Computed values

Within LAK on r2SCAN geometries, an O atom (bonded to 3 Ga; 3.24 Å from the defect) at an O vacancy holding one H (charge -1; as H on metal; the missing O was bonded to 3 Ga; nearest metals Ga at 1.9 Å, Ga at 2.1 Å, Ga at 2.4 Å, Ga at 2.7 Å and Ga at 3.4 Å) in amorphous In-Ga oxide (In:Ga = 1:2) (remark: such values missed their lab check; a learned potential made the glass; it may ionize in a larger cell; metals trap two of the electrons, and in HSE06 such forms are almost never as stable as charge +1) is found to have a quadrupole coupling C_Q of ¹⁷O of 4.88 MHz.
An O atom (bonded to 3 In; 3.42 Å from the defect) at interstitial H (charge -1; as a hydroxyl; nearest metals Ga at 2.7 Å, Ga at 2.7 Å, In at 2.8 Å, In at 2.8 Å and Ga at 3.2 Å) in In-Ga-O in the amorphous phase (In:Ga at. ratio 3:1) was studied in r2SCAN (remark: such values missed their lab check; a learned potential made the glass; metals trap two of the electrons, and in HSE06 such forms are almost never as stable as charge +1; includes a lasting rearrangement of the glass), where its quadrupole coupling C_Q of ¹⁷O equals 4.35 MHz and its field-gradient asymmetry η equals 0.33.
An O atom (bonded to 2 In and 2 Ga; to 1 In and 2 Ga without the defect; 3.66 Å from the defect) at interstitial H (charge -1; as a hydroxyl; nearest metals Ga at 2.5 Å, Ga at 2.6 Å, Ga at 2.8 Å, Ga at 3.0 Å and Ga at 3.2 Å) in In-Ga-O in the amorphous phase (In:Ga at. ratio 1:5) was studied in LAK on r2SCAN geometries (remark: such values missed their lab check; a learned potential made the glass; metals trap two of the electrons, and in HSE06 such forms are almost never as stable as charge +1; includes a lasting rearrangement of the glass), where its quadrupole coupling C_Q of ¹⁷O equals 2.53 MHz.
Within LAK on r2SCAN geometries, an O atom (bonded to 3 In and 1 Ga; 2.82 Å from the defect) at an O vacancy with one H 3.2 Å away (charge -1; as H on metal; the missing O was bonded to 2 In, 1 Ga and 1 Zn; the metals nearest to the vacant site are Ga at 1.5 Å, In at 1.9 Å, In at 2.1 Å, Ga at 3.7 Å and In at 3.8 Å) in amorphous oxide with a metal composition of In:Ga:Zn = 4:1:1 (remark: such values missed their lab check; a learned potential made the glass; it may ionize in a larger cell; metals trap two of the electrons, and in HSE06 such forms are almost never as stable as charge +1; includes a lasting rearrangement of the glass) is found to have a quadrupole coupling C_Q of ¹⁷O of -2.32 MHz.
An O atom (bonded to 1 Ga and 2 Zn; 3.59 Å from the defect) at interstitial H (charge -1; as H on metal; nearest metals Zn at 1.7 Å, Zn at 1.8 Å, Zn at 2.8 Å, Zn at 3.3 Å and Zn at 3.4 Å) in Ga-Zn-O in the amorphous phase (Ga:Zn at. ratio 1:5) was studied in HSE06 on r2SCAN geometries (remark: such values missed their lab check; a learned potential made the glass; usually not the lowest form at this charge), where its quadrupole coupling C_Q of ¹⁷O equals 4.58 MHz.
An O atom (bonded to 1 In and 2 Ga; 2.89 Å from the defect) at an O vacancy holding two H (charge 0; as two H on metals; the missing O was bonded to 1 In and 2 Ga; nearest metals Ga at 1.9 Å, Ga at 2.0 Å, In at 2.5 Å, In at 3.1 Å and In at 3.3 Å) in In-Ga-O in the amorphous phase (In:Ga at. ratio 2:1) was studied in r2SCAN (remark: such values missed their lab check; a learned potential made the glass), where its quadrupole coupling C_Q of ¹⁷O equals 5.12 MHz and its field-gradient asymmetry η equals 0.68.
An O atom (bonded to 4 In; 3.13 Å from the defect) at an O vacancy holding one H (charge -1; as H on metal; the missing O was bonded to 1 In, 1 Ga and 1 Zn; nearest metals Zn at 1.5 Å, Ga at 1.8 Å, In at 2.0 Å, Ga at 2.7 Å and Zn at 3.5 Å) in amorphous In-Ga-Zn oxide (In:Ga:Zn = 2:1:1) was studied in LAK on r2SCAN geometries (remark: such values missed their lab check; a learned potential made the glass; the structure isn't a minimum in HSE06; it may ionize in a larger cell; metals trap two of the electrons, and in HSE06 such forms are almost never as stable as charge +1), where its quadrupole coupling C_Q of ¹⁷O equals 2.52 MHz.
An O atom (bonded to 2 Ga and 1 Zn; 3.60 Å from the defect) at interstitial H (charge -1; as a hydroxyl; nearest metals Zn at 2.4 Å, In at 2.6 Å, Ga at 2.6 Å, Ga at 2.6 Å and Zn at 2.7 Å) in amorphous oxide with a metal composition of In:Ga:Zn = 1:3:6 was studied in HSE06 on r2SCAN geometries (remark: such values missed their lab check; a learned potential made the glass; metals trap two of the electrons, and in HSE06 such forms are almost never as stable as charge +1), where its quadrupole coupling C_Q of ¹⁷O equals 5.34 MHz.
An O atom (bonded to 3 Ga; 2.72 Å from the defect) at an O vacancy (charge 0; the missing O was bonded to 3 Ga; nearest metals Ga at 1.4 Å, Ga at 1.6 Å, Ga at 2.3 Å, Ga at 3.1 Å and Ga at 3.6 Å) in glassy Ga₂O₃ was studied in HSE06 on r2SCAN geometries (remark: such values missed their lab check; a learned potential made the glass), where its quadrupole coupling C_Q of ¹⁷O equals 5.30 MHz.
An O atom (bonded to 3 In at 2.05 to 2.09 Å) in In-Zn-O in the amorphous phase (In:Zn at. ratio 2:1) (defect-free, melt-quenched sample 5) was studied in LAK on r2SCAN geometries (remark: such values missed their lab check; a learned potential made the glass), where its quadrupole coupling C_Q of ¹⁷O equals 4.80 MHz.
Within HSE06 on r2SCAN geometries, an O atom (bonded to 3 Ga and 1 Zn; 2.68 Å from the defect) at an O vacancy (charge +2; the missing O was bonded to 1 In, 1 Ga and 1 Zn; nearest metals Zn at 2.2 Å, In at 2.4 Å, Ga at 2.7 Å, Ga at 3.2 Å and Ga at 3.8 Å) in amorphous In-Ga-Zn oxide (In:Ga:Zn = 1:4:1) (remark: such values missed their lab check; a learned potential made the glass) is found to have a quadrupole coupling C_Q of ¹⁷O of 2.86 MHz.
An O atom (bonded to 3 Ga; 2.96 Å from the defect) at an O vacancy holding one H (charge +1; as H on metal; the missing O was bonded to 2 Ga and 1 Zn; nearest metals Ga at 1.6 Å, Zn at 2.3 Å, Ga at 2.8 Å, Ga at 2.8 Å and Ga at 3.2 Å) in Ga-Zn-O in the amorphous phase (Ga:Zn at. ratio 5:1) was studied in LAK on r2SCAN geometries (remark: such values missed their lab check; a learned potential made the glass), where its quadrupole coupling C_Q of ¹⁷O equals 5.11 MHz.